Simulation summary

Σ5 (001) coincidence-site-lattice twist boundary decorated with scandium in body-centred cubic molybdenum, boundary loaded with 1.01 solute atoms per nm²; PBEsol (remark: the same calculation in r2SCAN missed its lab check); ΔE_seg of the lowest-energy segregation site vs. the most stable bulk Mo site (negative = favourable) -0.33 eV